When tetragonal Mg4ZnSn (space group P4/mmm) is calculated with LDA, the cell volume per atom is 23.4 Å³ per atom.